Computed values

Calculations on interstitial H in AgZn$_3$InS$_5$ (P1, triclinic) with HSE06 yield a transition level ε(-1/+1) measured from the VBM of 2.02 eV and a transition level ε(-1/+1) measured down from the CBM of 0.38 eV.
With HSE06, we obtain for a Zr-for-Tb substitution in TbBi$_2$O$_4$Br (P4/mmm, tetragonal) (remark: 4f levels left out) a transition level ε(0/+1) measured from the VBM of 2.27 eV and a transition level ε(0/+1) measured down from the CBM of 0.00 eV.
Calculations on a Fe-for-Cd substitution in BiCdS$_2$Br (C2/m, monoclinic) (site 2a at 0 0 0) with HSE06 yield a transition level ε(+3/+4) measured from the VBM of 0.30 eV, a transition level ε(+3/+4) measured down from the CBM of 2.28 eV, a transition level ε(+1/+3) measured from the VBM of 0.40 eV, a transition level ε(+1/+3) measured down from the CBM of 2.18 eV, a transition level ε(0/+1) measured from the VBM of 0.74 eV and a transition level ε(0/+1) measured down from the CBM of 1.84 eV.
With HSE06, we obtain for a B-for-Mg substitution in magnesium oxide (remark: some electrons of B_Mg(-2) may be the host's own) a transition level ε(-2/-1) measured from the VBM of 6.52 eV and a transition level ε(-2/-1) measured down from the CBM of 0.02 eV.
With r2SCAN+rVV10 with HSE06 band edges, we obtain for a Sr-for-Ag substitution in ordered AgInSe$_{0.5}$S$_{1.5}$ (C2, monoclinic) a transition level ε(0/+1) measured from the VBM of 1.33 eV and a transition level ε(0/+1) measured down from the CBM of 0.02 eV.
With HSE06, we obtain for a Nb-for-W substitution in scheelite-type barium tungstate (remark: further charges may be stable) a transition level ε(-1/+1) measured from the VBM of 1.73 eV and a transition level ε(-1/+1) measured down from the CBM of 4.59 eV.
Calculations on the O self-interstitial in Aurivillius-phase Bi$_2$W$_2$O$_9$ (Pbcn, orthorhombic) with HSE06 (remark: further charges may be stable) yield a transition level ε(+1/+2) measured from the VBM of 0.64 eV, a transition level ε(+1/+2) measured down from the CBM of 2.93 eV, a transition level ε(0/+1) measured from the VBM of 1.16 eV, a transition level ε(0/+1) measured down from the CBM of 2.41 eV, a transition level ε(-2/0) measured from the VBM of 2.17 eV and a transition level ε(-2/0) measured down from the CBM of 1.39 eV.
Calculations on O vacancy in Sr2NdTaO6 (P21/c) (site 4e at 0.18 0.04 0.27) with r2SCAN with HSE06 band edges (remark: further charges may be stable; 4f levels left out) yield a transition level ε(+1/+2) measured from the VBM of 3.52 eV, a transition level ε(+1/+2) measured down from the CBM of 1.75 eV, a transition level ε(0/+1) measured from the VBM of 4.41 eV and a transition level ε(0/+1) measured down from the CBM of 0.86 eV.